First-principles data

| Formula | Symmetry | System | Method | Result |
|---|---|---|---|---|
| SnSr2O4 | Cmce, orthorhombic | P at the O position (P_O) (4-fold site), 1 in 16 | r2SCAN | net magnetic moment of the simulation cell (spin only) 1 μ_B; maximum spin magnetic moment on a single atom 0.397 μ_B |
| TaHfB4 | P6/mmm, hexagonal | neutral Hf-on-Ta antisite defect (Hf_Ta), 54-atom cell | LDA | average DOS within approximately ±0.4 eV of the Fermi level 0.211 states/eV per atom |